Computed values

At the RPBE level, Cl substituting for Ru at the Σ3 (111)[1-10] symmetric tilt grain boundary in CsCl-type RuAl (one solute atom per 0.62 nm²) (remark: not checked against measurements) shows a segregation energy from a substitutional site in bulk RuAl (negative if bound) (most stable site) of -0.88 eV.